rev-vdW-DF2 run on solid Ni(C6H14NO)2 (C6H14NO has SMILES CN(C)C(C)(C)C[O-]), molecular crystal, space group Pbca, Z = 4 finished: dens. = 1.428 g/cc, smallest lattice constant = 7.239 Å, median of the three unit-cell edge lengths = 10.590 Å, max(a, b, c) = 17.663 Å, lowest optical phonon frequency ω_opt(Γ) = 25 cm⁻¹